Within PBEsol, the (010) surface plane of AgZnGaSe3 [#8] (4.0 Å thick) is found to have a conduction band minimum below the vacuum level of 3.68 eV.

A substitutional Pd impurity at the Ni site (site 3 of 3) in Fe4RhNi3 [#51] (1-in-12 replacement) was studied in PBEsol, where its density of electronic states g(E) within roughly 0.4 eV on either side of the Fermi level equals 1.112 states/eV per atom, its spin polarization near the Fermi level equals -13.02 %, its total spin magnetic moment of the cell equals 50.68 μ_B and its maximum local spin moment equals 2.703 μ_B.

A neutral Au vacancy in CaAu2Si2 [#139] (25-atom simulation cell, with respect to the elemental phases) was studied in PET-OMAD-S (machine-learned potential), where its ΔEf equals 1.01 eV.

Within LDA, the (010) surface plane of MnRh6Al5 [#65] (6.3 Å thick) (remark: doubtful) is found to have a spin polarization near the Fermi level of 2.57 %.